Computed values

PBEsol run on BaCaMnO4 (I4mm), +1.5% uniaxial strain along [001] finished: calculated band gap = 0.55 eV